Calculated properties

At the HSEsol level, BaFe$_{2}$TiO$_{6}$ [R3, no. 146] (uniaxial strain ε = -1% along [0001]) shows a calculated E$_{g}$ of 3.1 eV. According to PBE+D3(BJ), In$_{2}$Ga$_{6}$Se$_{5}$S$_{3}$ [P3m1, no. 156] (uniaxial ε_[11$\bar{2}$0] = +1.6%, ε$_{⊥}$ = 0) has a calculated E$_{g}$ of 0.6 eV.